First-principles data

Bi2TeI [No. 166] by HSE06+D3(BJ) (remark: doubtful: the step to a band edge, which was taken from another method's bands, may not hold here) -> calculated electronic band gap 0.21 eV
A15 Mo3Ga by LDA (VWN) -> density of electronic states g(E) within roughly 0.2 eV on either side of the Fermi level 0.459 states/eV per atom
V2Se5 [No. 139] by SevenNet-0 (machine-learned potential) -> mean atomic volume 36.9 Å³/atom
Bi3Sb2Te5 [R-3m] by DFT (r2SCAN) (remark: doubtful: it includes the strain energy of another functional's geometry) -> formation energy from the elements -0.01 eV per atom
InAl5Sb6 [P31m] by DFT (PBE) -> mean atomic volume 31.1 Å³/atom
B4N3P [No. 25] by PBE+D3(BJ) -> calculated electronic band gap 1.10 eV
Re3SSe4Te [Cm] by DFT (PBE) (remark: doubtful: it includes the strain energy of another functional's geometry) -> formation energy from the elements -0.12 eV per atom
HfMg2 [Fd-3m] by MACE-MPA-0 (machine-learned potential) -> longitudinal sound velocity vl (polycrystalline) 4.612 km/s, S-wave velocity of the polycrystalline material 2.543 km/s, ΘD (elastic) 303.6 K
Ta5WN6 [No. 8] by PET-OMAD-S (machine-learned potential) -> mean atomic volume 11.1 Å³/atom
PbBi2SnO6 [R3] by RPBE (remark: doubtful: the k-points may have missed a band edge, or a crossing of bands) -> average electron effective mass 0.84 m_e
Sr2HgB2O6 [No. 166] by DFT (r2SCAN) -> average electron effective mass 0.38 m_e
Cd2MgSeTe2 [No. 156] by DFT (PBE) -> mean atomic volume 33.1 Å³/atom